Simulation summary

amorphous SiO2 with 4.1 OH per 100 Å² of surface, reaction O-H* + MoO2Cl2 → O-MoO2Cl* + HCl at a full inhibitor layer of methanesulfonic acid (bound by MeSO3H + OH* → CH3SO3* + H2O; 3.4 per nm²), less one molecule per cell,, cell footprint 1.45 nm², gas pressure set to 10 Pa; transition-state theory on ωB97M-V//r²SCAN+rVV10 (remark: not checked against measurements; one patch of a glass that a learned potential made; the slab has a lower form; with estimated vibrations); k_B T² d ln k/dT for the reaction from the adsorbed state at 400 °C: 0.82 eV; lg(k/s⁻¹) for the reaction starting from the adsorbed state, 400 °C: 5.5; log10 of the back-reaction rate constant in s⁻¹ at 400 °C: 12.1; log10 of the reaction probability per impingement at T = 400 °C: -6.5